crystal  symmetry  case  method  remark  CBM depth below vacuum [eV]
(010)-oriented Rb₂AgCl₇ surface  C2/m, #12  d_slab = 10.3 Å  DFT-PBEsol  -  6.04
InSb₃S₂Te₄  P1, #1  nanosheet, 1L  rVV10  -  5.01
(101)-oriented Ca₄InSb surface  P4/mmm, #123  d_slab = 8.6 Å  DFT-HSE06  doubtful: this k-mesh is coarse for a metal  2.13
RhAlCl₆  -  nanosheet  DFT-r2SCAN  -  4.88
Zn3SSeTe  Imm2  (100) surface, 10.1 Å film  OFR2  -  3.68
(0001)-oriented Cs₂ThI₆ surface  P-3m1, #164  d_slab = 6.8 Å  DFT-HSE06  -  2.35
(100)-oriented BaZnTiSe₄ surface  P4/nbm, #125  d_slab = 12.2 Å  DFT-HSE06  -  3.74
WO2F2  -  sheet  HISS  -  9.01
(11-20)-oriented TlAsTe₂ surface  R3m, #160  d_slab = 6.2 Å  DFT-HSE06  -  3.94
(100)-oriented InAl₂As₂Sb surface  I-4m2, #119  d_slab = 10.6 Å  DFT-r2SCAN  -  4.20
(11-20)-oriented CsIF₆ surface  R-3, #148  d_slab = 12.2 Å  HISS  -  3.08
(11-20)-oriented BeCdSSe surface  P3m1, #156  d_slab = 13.3 Å  mTASK  -  2.27